r2SCAN+rVV10 predicts that AgMg2InS4 in Cmmm has a density of 4.44 g/cm³, an energy above competing phases of 28 meV/atom and a cohesive energy of 3.82 eV/atom. RPBE gives a (11-21)-oriented NiWP surface in #189 an adsorption energy of O by RPBE of -1.12 eV, an adsorption energy of N by RPBE of -1.29 eV and an adsorption energy of N less that of O by RPBE of -0.169 eV. the study of doping limits (r2SCAN, against HSE06's band edges) gives CsTbZnSe3 in Cmcm a n-type doping limit below the conduction-band bottom of 0.56 eV, a p-type doping limit above the valence-band top of -0.20 eV and a higher doping limit of 0.56 eV. r2SCAN gives PtTbAs in #194 a formation energy of -1.41 eV/atom. r2SCAN predicts that the (111) surface of Y2In in Pnma has a surface energy of 1.20 J/m2. r2SCAN predicts that the (0001) surface of NdIr3 in R-3m has a surface energy of 1.92 J/m2. r2SCAN predicts that a (1 1 0)-oriented Au$_{4}$Ti surface in #87 has a surface energy of 1.31 J/m2. DD-r2SCANH with spin-orbit coupling predicts that MgAg$_{2}$SiTe$_{4}$ in #82 has a calculated band gap of 1.77 eV. r2SCAN predicts that Ag$_{4}$Pt$_{7}$ in #12 has a shear modulus of 55 GPa and a Young's modulus of 150 GPa. r2SCAN+rVV10 gives a (3 1 0) slab of SbF$_{5}$ (antimony(V) fluoride) in #15 a surface energy of 0.16 J/m2. r2SCAN predicts that Zr32N33 in P-43m (no spin) has a density of 7.16 g/cm³, a cohesive energy of 7.10 eV/atom and a states at Fermi level of 0.314 per eV per atom. r2SCAN predicts that Mg$_{8}$Y$_{3}$Ca in #156 has a density of 2.62 g/cm³, an energy above competing phases of 8 meV/atom, a cohesive energy of 2.46 eV/atom and a states at Fermi level of 0.76 per eV per atom. r2SCAN gives Cu16Fe8RhSi7Se32 in C2 a volume of 21.0 Å³/atom. r2SCAN+rVV10 predicts that $\mathrm{H_{i}}$ in La$_{2}$Sb in #139 has a binding energy of one added H atom of 1.04 eV, a volume that one added H atom takes up of 2.1 Å³ and a change of the cell's net moment with one H atom added of 2.08 μB. r2SCAN gives InNiHo in #189 (NM calculation) a volume of 19.6 Å³/atom. r2SCAN gives a (11-20)-oriented SnZrCu$_{2}$ surface in #194 an adsorption energy of whole H2O in r2SCAN of -1.14 eV.